Within DFT-HSE06, the oxygen vacancy after N addition in the near-interface region of Al2O3 (amorphous) on In2O3(001) (bixbyite) (d_int = 1.9 Å (in a-Al2O3, from interface #1)) (remark: one site in one model; the glass itself may hold the carrier; this method missed its lab check) is found to have a transition level above valence band of bixbyite In2O3 (+2/+1) of 1.75 eV and a transition level above valence band of bixbyite In2O3 (+1/0) of 2.22 eV.